DFT-r2SCAN gives the (001) facet of AlSi2ON3 (P21/m, No. 11) a surface energy per unit area of 1.44 J/m^2.

DFT-r2SCAN gives the (10-13) facet of Ba-Hg-Sn compound BaHgSn (P63/mmc, No. 194) (remark: perhaps lowered by a distortion) a surface energy per unit area of 0.63 J/m^2.

DFT-r2SCAN predicts that the (010) facet of LaPtGe2 (lanthanum platinum germanide) (Immm, No. 71) has a surface energy per unit area of 1.15 J/m^2.

DFT-r2SCAN gives the (0001) surface of RhSn (P-62m) a surface energy per unit area of 1.33 J/m^2.

DFT-r2SCAN predicts that the (111) facet of Hf-Ni compound Hf2Ni (I4/mcm, No. 140) (nonmagnetic calculation) has a surface energy per unit area of 2.14 J/m^2.

DFT-r2SCAN gives the (021) facet of MgNbB4 (magnesium niobium boride) (Pmmm, No. 47) a surface energy per unit area of 2.48 J/m^2.

r²SCAN+rVV10 predicts that the (100) facet of CsK2P (cesium potassium phosphide) (Fm-3m, No. 225) (alternative termination) (remark: may be polar) has a surface energy per unit area of 0.57 J/m^2.

DFT-r2SCAN gives the (01-18) surface of Sc4Zr5 (R-3m) a surface energy per unit area of 1.51 J/m^2.

DFT-r2SCAN gives the (11-21) facet of Al2WO6 (aluminum tungsten oxide) (P6/mcc, No. 192) (remark: perhaps lowered by a distortion) a surface energy per unit area of 0.72 J/m^2.

DFT-r2SCAN gives the (101) facet of CsDySb2Te5 (Pnma, No. 62) a surface energy per unit area of 0.28 J/m^2.

r²SCAN+rVV10 gives the (0001) facet of Te4I (R-3m, No. 166) (remark: perhaps lowered by a distortion) a surface energy per unit area of 0.19 J/m^2.

r²SCAN+rVV10 predicts that the (121) facet of AgZn2AlSe4 (silver zinc aluminum selenide) (I-4, No. 82) has a surface energy per unit area of 0.64 J/m^2.